Simulation summary

HSE06 on r2SCAN geometries predicts that interstitial carbon atom at the Frank partial dislocation bounding an extrinsic stacking fault in Si (Fd3̄m, cubic) (Burgers vector 1/3⟨111⟩, line along ⟨110⟩, fault plane (111), core structure: 5/7 ring, with every atom fourfold, one defect per 15.4 Å of line) (remark: the same calculation in r2SCAN missed its lab check) has a dislocation binding energy of the defect with charge 0, positive if attractive of 2.70 eV.